Calculated properties

We ran r²SCAN+U+rVV10 on CdMnBr4 (R-3m) and found that its saturation magnetisation μ_0M_s is 0.35 T. When Y6AlSi2 (Immm) is calculated with r²SCAN, the saturation magnetisation μ_0M_s is 0.014 T and the spin polarization at the Fermi level is -4 %.